* ordered Hg0.4Zn0.6Se (Imm2): DFT (r2SCAN) average electron effective mass 0.06 m0
* ZrS2Br2 (P-1), two-dimensional structure, thickness of 4 layers: rev-vdW-DF2 average electron effective mass 2.77 m0
* KInAs (P-1): r2SCAN+D3(BJ) (remark: doubtful) average electron effective mass 0.20 m0
* GaAl3La4O12 (P-1): DFT-PBEsol average electron effective mass 0.90 m0
* Cd3HgSe3S (Amm2): WC (remark: doubtful: the gap is so narrow that the bands may be inverted) average electron effective mass 0.03 m0
* MoSnIn2O8 (Cmmm): WC average electron effective mass 0.49 m0
* Bi4Sb2SeTe8 (Cm): DFT (LDA) average electron effective mass 0.11 m0
* TiSiC2 (P3m1): WC (remark: doubtful) average electron effective mass 0.28 m0
* Ce2S3O (Pn-3m): mTASK average electron effective mass 3.18 m0
* HfGeO4 (I41/amd): hybrid DFT (HSE06) average electron effective mass 0.46 m0
* ZnMgSr4Sb4 (Cm): DFT-PBEsol average electron effective mass 0.28 m0
* TlAuI6 (C2/m): optB88-vdW average electron effective mass 0.31 m0